PBEsol predicts that vanadium atoms randomly occupying iridium lattice sites in cubic iridium (Ir) (Fm3̄m, No. 225) (N_defects/N_sites = 2.9/100) has a typical V–V nearest-neighbor distance of 4.49 Å, a typical dNN(V→Ir) of 2.65 Å and a typical Ir–Ir nearest-neighbor distance of 2.69 Å.
optB86b-vdW on r2SCAN geometries gives vacancy-mediated migration of Sn in trigonal diniobium nitride (Nb₂N) (P3̄1m, No. 162) (Nb-site substitutional–vacancy pair, vacancy also on the Nb site) (remark: not checked against measurements; the host rearranges differently round the pair and the lone vacancy) an impurity–vacancy binding energy (positive if attractive) of 0.71 eV.
r2SCAN predicts that a Si dangling bond (backed by two C and one O) with added H near the interface of SiO2 on 3C-SiC(001) (0.7 Å into the 3C-SiC from interface 1) (remark: one site in one model; a lower structure may be missing; the same calculation in HSE06 missed its lab check) has a passivation reaction energy (negative if exothermic) exchanging atoms with H2 molecules (Fermi level at mid-gap of 3C-SiC) of -1.32 eV.
harmonic transition-state theory on optB88-vdW//rev-vdW-DF2 predicts that bond scission in SiF₃N(CH₃)₂* to give N(CH₃)₂* and SiF₃* on ZrSi₂(021) with Si termination (axis convention c < a < b) (remark: the same calculation in rev-vdW-DF2 missed its lab check on barriers; DFT didn't follow the whole path) has a log10 of the forward rate coefficient in s⁻¹ at 200 °C of 5.0, a log10 of the forward rate coefficient in s⁻¹ at 300 °C of 6.0, a log10 of the forward rate coefficient in s⁻¹ at 400 °C of 6.7, a log10(k_rev/s⁻¹) at 300 °C, per site at unit coverages of -2.4 and a log₁₀ of the surface reaction probability per collision from the gas phase at 300 °C of -5.7.
G0W0@ωB97X-D3(BJ)//ωB97X-D3(BJ) gives gaseous Sr(C5Me5)2 (name: bis(pentamethylcyclopentadienyl)strontium) (remark: not checked against measurements) an electron binding energy of occupied level 8, numbered downward from the highest with degenerate levels taken together of 13.6 eV, an electron binding energy of occupied level 9, numbered downward from the highest with degenerate levels taken together of 13.8 eV, an electron binding energy of occupied level 10, numbered downward from the highest with degenerate levels taken together of 14.2 eV, an electron binding energy of occupied level 11, numbered downward from the highest with degenerate levels taken together of 14.4 eV, an electron binding energy of occupied level 12, numbered downward from the highest with degenerate levels taken together of 14.4 eV and an electron binding energy of occupied level 13, numbered downward from the highest with degenerate levels taken together of 14.8 eV.
PBE0-D3(BJ)//ωB97X-D3(BJ) gives the post-reactive complex for Si(OCH₃)₃(CH₂CH₂CH₃) + SiCl(OSiH₃)₃ → SiCl(OCH₃)₂(CH₂CH₂CH₃) + Si(OCH₃)(OSiH₃)₃ (gas phase) (singlet; second reactant: a molecular model of a chloride; surface modeled: silica) (remark: not checked against measurements) an enthalpy relative to the separated reactants at 298 K of -45.9 kJ/mol.
PBEsol on r2SCAN geometries predicts that the recoil ejection of Si from the surface of bare Si₀.₅Ge₀.₅(100)-p(2×2) with asymmetric dimers (kick along the outward normal to the Si atom, which has 3 Si-Ge and 1 Si-Si bonds to the surface and lies 1.55 Å below the highest atom, 1.22 nm² cell at 0 K) (remark: not checked against measurements) has an energy to remove a neutral Si atom to infinity without relaxation of 7.53 eV.
HSE06 on r2SCAN geometries gives a Ga atom (bonded to 4 O; 3.60 Å from the defect) at an O vacancy (charge +2; the missing O was bonded to 2 In and 2 Zn; nearest metals Zn at 2.2 Å, Zn at 2.2 Å, Ga at 2.7 Å, In at 2.8 Å and In at 2.9 Å) in a-In–Ga–Zn–O with cation ratio In:Ga:Zn = 1:1:4 (remark: such values missed their lab check; a learned potential made the glass) a C_Q(⁷¹Ga) of -29.5 MHz.
PBEsol on r2SCAN geometries gives vacancy-mediated migration of Sb in hexagonal zirconium diboride (ZrB₂) (P6/mmm, No. 191) (Zr-site substitutional–vacancy pair, vacancy also on the Zr site) (remark: not checked against measurements; an upper bound; activation energies built on it missed their lab check) an activation energy for migration within the (001) plane of 5.08 eV, an upper bound on the migration barrier for three-dimensional diffusion of 8.73 eV and a highest saddle-point energy for solute jumps, relative to the most stable solute–vacancy pair of 0.88 eV.
RPBE on r2SCAN geometries predicts that Sb hopping between interstitial positions in trigonal divanadium nitride (V₂N) (P3̄1m, No. 162) (remark: not checked against measurements) has an activation energy for migration within the (001) plane of 2.51 eV, an upper bound on the migration barrier for three-dimensional diffusion of 3.05 eV and a transition-state solution energy of Sb, highest saddle, vs. elemental bulk Sb of 9.48 eV.
r2SCAN+rVV10 predicts that a surface Ta atom (bonded to 10 Ta, and to F of the adsorbate; 0.1 Å above the adsorbate-free surface's top heavy atom; one of 5 alike) beside reacted SF6 (split into FS (on Ta) and 5 × F (on Ta)) on adsorbate-free Ta(110) (coverage 0.81 × 10¹⁴ cm⁻²) (remark: other products may be lower) has a d_min(Ta–Ta) of 2.77 Å, a longest Ta-Ta bond distance of 3.36 Å and a bond length between surface Ta and adsorbate F of 2.26 Å.
HISS predicts that a near-interface O vacancy with N incorporated in an amorphous Al₂O₃/bixbyite In₂O₃(001) stack (7.3 Å from interface 1, on the bixbyite In₂O₃ side) (remark: one site in one model; shallow levels aren't counted; the defect moves or rebonds away from this site; a more oxidized form may be more stable) has a ground-state defect charge q for εF at the valence-band maximum of In₂O₃ (bixbyite) of 5 e.
PBEsol gives the band of the rock of CH3 bonded to N (mixed with the antisymmetric N-C stretch of CH3 bonded to N; the 3rd highest in wavenumber of 3 such; one mode per cell) at the reacting site after the step Zn-O-H* + Hf(NMe2)4 → Zn-O-Hf(NMe2)3* + HNMe2 (earlier: ZnMe2 binds at O-H and loses Me as CH4, then H2O replaces the grafted group's Me with OH, releasing CH4) on α-cristobalite SiO2(101) with 4.9 single silanols per nm² (1.6 nm² cell) (remark: such values missed their lab check in r2SCAN+rVV10; the product may have lower forms) a vibrational frequency in the harmonic approximation of 1031 cm-1.
PBEsol at r2SCAN's lattice predicts that B on Be's site next to a vacancy of O in wurtzite BeO (P63mc) (charge +1, C3v symmetry, atom: the defect's B, with 3 O as neighbours) has a largest wavenumber from the one-atom partial Hessian (rest of the lattice frozen) of 745 cm-1.
PBE0-D3(BJ)/SMD//B3LYP-D4 predicts that the aqueous cleavage of the Si-N bond of Si(NH₂)₂F-N(SiH₃)₂ (a cluster model of silicon nitride) by the HO₂⁻ anion with its O-O bond intact (3 extra explicit H2O, [etchant] = 1 M, associative pathway) (remark: this method missed its lab check; probably overstates the barrier, as another protonated group would leave first; ωB97M-V's Si-N barriers are far below those from measured etch rates) has an activation free energy at 25 °C (largest rise from the reactants or any earlier minimum) of 73.8 kJ/mol and a common logarithm of the transition-state theory (TST) rate per bond per second in 1 molar etchant at 25 °C of -0.1.
HISS predicts that a-In-Ga-Zn-O (In:Ga:Zn = 3:2:1) containing an O_i defect (site where the defect resides as a peroxide in charge state 0, first O coordinated by In (2.28, 2.43, 2.49 Å), second O by In (2.14, 2.20, 2.43 Å)) (remark: a learned potential made the glass; not checked against measurements, and a related check on crystals missed; one site in one model) has a transition level ε(0/−2) measured down from the CBM of 1.89 eV and a transition level ε(0/−2) measured from the VBM of 1.46 eV.
r2SCAN+rVV10//rev-vdW-DF2 gives the surface reaction Si₂H₆_ads → SiH₃SiH₂_ads + H_ads on Mo(321) with 5.4 × 10¹⁴ cm⁻² of preadsorbed Si (surface cell area 1.11 nm²) (remark: the same calculation in rev-vdW-DF2 missed its lab check on clean surfaces' barriers) an ETS relative to the gas-phase reactant of -3.12 eV.
r2SCAN gives InSb (space group F-43m) doped with 2.3×10²⁰ cm⁻³ Be occupying 1.56% of the In sublattice (regular array of uncharged dopant atoms, r2SCAN+rVV10-optimized cell of the undoped host, spin-orbit effects omitted) (remark: not checked against measurements) a hole Fermi energy Ev − EF of the undoped host at equal hole density in the rigid-band approximation of 0.128 eV and a Fermi-level density of states N(EF) for the same number of holes in rigid host bands of 2.7e+21 per eV per cm³.
ωB97M-V/C-PCM//B3LYP-D4 predicts that the aqueous cleavage of the Si-O bond of Si(CH3)2-O in the ring Si(CH3)2O(SiH2O)2 (a cluster model of a low-k organosilicate) by HF with H3O⁺ (adduct-free direct pathway, 1 M etchant as a preformed complex, 3 added explicit waters) (remark: this method missed its lab check) has an activation free energy at 25 °C (largest rise from the reactants or any earlier minimum) of 96.9 kJ/mol and a log10(k_Eyring/s⁻¹) per bond at 25 °C with 1 mol/L pre-associated etchant of -4.2.
HSE06 gives (Co_MoV_Te) pair in suspended monolayer 2H-MoTe₂ (remark: not checked against measurements) an Eb (neutral defects, positive = bound) of 1.47 eV.
optB86b-vdW on r2SCAN geometries gives vacancy-mediated migration of Zn in cubic cobalt disilicide (CoSi₂) (Fm3̄m, No. 225) (Si-site substitutional–vacancy pair, vacancy also on the Si site) (remark: not checked against measurements; a structure wasn't relaxed in its final electronic state; an upper bound; activation energies built on it missed their lab check) a migration energy for three-dimensional diffusion of 1.37 eV and a highest saddle-point energy for solute jumps, relative to the most stable solute–vacancy pair of 0.88 eV.
r2SCAN ΔSCF on r2SCAN+rVV10 geometries gives a B atom (in B2H6; bonded to 4 H, and to La of the surface) of reacted B2H6 (rearranged) on bare hexagonal La₂O₃(0001) surface (coverage 0.83 × 10¹⁴ cm⁻²) (remark: its lab check passed, but had no case like this; other products may be lower; a little less sure, as it converged slowly) a B 1s binding energy (referenced to the vacuum level of the adsorbate-free surface, calibrated to one measured line) of 192.89 eV.
PBEsol ΔSCF on r2SCAN+rVV10 geometries predicts that a surface Si atom (bonded to Cl and 2 Si, and to F of the adsorbate; 1.9 Å below the adsorbate-free surface's top heavy atom; one of 2 alike) beside reacted SF4 (split into F2S (with no bond to the surface) and 2 × F (on Si)) on chlorine-passivated Si(100)-2×1 surface with a single Cl on every dimer atom (coverage 0.85 × 10¹⁴ cm⁻²) (remark: its lab check passed, but had no case like this; other products may be lower) has a Si 2p3/2 binding energy (referenced to the vacuum level of the adsorbate-free surface, calibrated to one measured line) of 106.80 eV and an EB(Si 2p3/2) − EB(substrate Si 2p3/2) of 1.79 eV.
rev-vdW-DF2 with HSE06 band edges gives a K interstitial in orthorhombic SBT (Cmc2₁, No. 36) (each chemical potential set to the energy per atom of the pure element) (remark: a lower state may be missing; not checked against measurements) a defect formation energy at mid-gap of 0.42 eV and a defect charge state q (EF at midgap) of 1 e.
r2SCAN gives phosphorus diffusion along the coincidence-site-lattice interface between rhodium (111) and titanium-terminated TiN(111) (surface cell ratio 16:13, misorientation 13.9°, ε1 = -0.4% and ε2 = -0.4% in TiN) (remark: this method missed its lab check; an idealized interface; may depend on the cell's width) an energy change on segregation from the lowest-energy site in bulk Rh (negative if energetically favourable) of -0.63 eV.
PBEsol on HSE06 geometries gives F on N's site next to Fe on Ga's site in wurtzite GaN (P63mc) (charge +1, spin 2, about Cs symmetry, nucleus: N with 3 Ga at 1.91 to 1.94 Å and 1 Fe at 1.95 Å, 1.95 Å from the atom with the most spin) an isotropic part of the nitrogen-14 hyperfine tensor of 1.80 MHz, an axial part b of the ¹⁴N hyperfine interaction (A∥ = a_iso + 2b) of 0.65 MHz, a quadrupolar coupling constant CQ for nitrogen-14 of -1.03 MHz and an atomic spin population (Voronoi partitioning) of 0.139 electrons.
PBEsol predicts that sulfur interstitial at the 60-degree dislocation with a 1/2⟨110⟩ Burgers vector in cubic aluminum (Al) (Fm3̄m, No. 225) (Burgers vector b = 1/2⟨110⟩, ξ = ⟨110⟩, glide on (111), linear defect density of 1 per 8.5 Å) (remark: the same calculation in r2SCAN missed its lab check) has a binding energy to the dislocation (positive = attractive) of 1.84 eV.
HSE06 predicts that interstitial Pt in cubic SrTiO3 (Pm-3m) (remark: a lower state may be missing; this method missed its lab check on levels) has a luminescence band width at 300 K for capture of an electron by the defect with charge +3 of 0.70 eV.
HSE06 gives a complex of O-site C and a Cu interstitial in α-aluminum oxide (R3̄c, No. 167) (charge 0, spin 1/2, about C1 symmetry, nucleus: C with 4 Al at 1.90 to 1.99 Å and 1 Cu at 1.91 Å, part of the defect, 1.91 Å from the atom with the most spin) an A_iso(¹³C) of 10.8 MHz, a dipolar ¹³C hyperfine coupling constant T (A∥ = a_iso + 2T) of 32.5 MHz, an atomic spin population (Voronoi partitioning) of 0.325 electrons, a PAW-sphere s spin population of the atom of 0.007 electrons and a p contribution to the site's PAW-sphere spin magnetisation of 0.172 electrons.
HSE06 on r2SCAN geometries gives arsenic on the nitrogen site at the undissociated screw dislocation in cubic boron nitride (BN) (F4̄3m, No. 216) (1/2⟨110⟩ Burgers vector, ⟨110⟩ line direction, most stable core configuration found, defect spacing 10.2 Å along the line) (remark: not checked against measurements) a lowest-formation-energy charge state in the dislocation core, EF at midgap of 0.00 e, a ground-state charge of the defect in bulk material away from the dislocation, EF at the middle of the band gap of 0.00 e, an ε(+2/0) − E_VBM,bulk at the core of 2.02 eV, an ε(0/-2) − E_VBM,bulk at the core of 4.18 eV, a (+2/+1) transition level above the bulk valence band maximum for the defect in bulk material of 0.07 eV and a (+1/0) transition level above the bulk valence band maximum for the defect in bulk material of 0.77 eV.
HSE06 gives Li-site Cd in ferroelectric LN (remark: the host's gap is unsure; this method missed its lab check) a transition level ε(+1/0) measured from the VBM of 4.68 eV and a transition level ε(+1/0) measured down from the CBM of 0.45 eV.
optB86b-vdW on r2SCAN geometries predicts that Sb impurity in hexagonal pentatitanium trisilicide (Ti₅Si₃) (P6₃/mcm, No. 193) (chemical potentials bounded by the elemental phases or spontaneous vacancy formation, competing compounds not considered) (remark: not checked against measurements) has an equilibrium interstitial diffusion activation energy Q in the Ti-rich limit, measured from its lowest-energy site of 4.49 eV and an equilibrium interstitial diffusion activation energy Q in the Si-rich limit, measured from its lowest-energy site of 2.95 eV.